Calculated properties

| Compound | Space group | Theory | Resistivity rise at 300 K [% per K] | Resistivity at 77 K [μΩ cm] | Resistivity of 8nm wire along best of three axes at 300 K [μΩ cm] | Current weighted mean free path at 300 K [nm] | Drude lifetime at 300 K [fs] | Electronic thermal conductivity by Wiedemann Franz at 300 K [W/(m K)] |
|---|---|---|---|---|---|---|---|---|
| IrCaGe3 | I4mm, no. 107 | r²SCAN | 0.35 | 5.7 | 36 | 6.9 | 8.8 | 23 |
| RuMg3Er2 | P4/mmm, no. 123 | r²SCAN | 0.36 | 1.5 | 22 | 18 | 21 | 77 |
| Zr2Ir | I4/mcm | PBEsol + spin-orbit coupling | 0.35 | 36 | 170 | 0.92 | 2.9 | 4.1 |
| Ta5Se2 | I4/mmm | PBEsol + spin-orbit coupling | 0.35 | 7.3 | 44 | 4.9 | 9.3 | 18 |
| Be13Er | Fm-3c, no. 226 | r²SCAN | 0.57 | 0.49 | 39 | 14 | 20 | 53 |
| Pt2YB2C | I4/mmm, no. 139 | r²SCAN | 0.39 | 6.7 | 58 | 3.5 | 3.9 | 16 |
| Bi4Sc5Te | I4/m, no. 87 | PBEsol + spin-orbit coupling | 0.36 | 4.3 | 46 | 10 | 19 | 27 |
| SnNb2Ta | P42/mmc, no. 131 | PBEsol + spin-orbit coupling | 0.35 | 26 | 140 | 1.1 | 3.3 | 5.2 |